tetragonal RuGeSi in P4/nmm, tetragonal
functional: PET-MAD-S 1.6 (machine-learned potential)
volume: 15.1 Å³/atom

monoclinic TaTi2CrN4 in P2/m, monoclinic
functional: DFT (PBEsol)
volume: 9.4 Å³/atom

monoclinic InZn2Y8 in C2/m, monoclinic
functional: PET-OMAD-S (machine-learned potential)
volume: 26.7 Å³/atom

Sc4InBiN2 in Amm2
functional: PET-OMAD-S (machine-learned potential)
volume: 17.0 Å³/atom

monoclinic Sn3SrBaO8 in Cm, monoclinic
functional: rigid-ion Morse (force field)
volume: 15.8 Å³/atom

CuAl2-type CuIn2 in I4/mcm, tetragonal
functional: DFT (PBEsol)
volume: 19.2 Å³/atom

orthorhombic AgTmSe2 in P212121, orthorhombic
functional: PET-OMat-S (machine-learned potential)
volume: 24.5 Å³/atom

tetragonal ZnCdGe2As4 in I-4, tetragonal
functional: HSE06 hybrid DFT
volume: 23.9 Å³/atom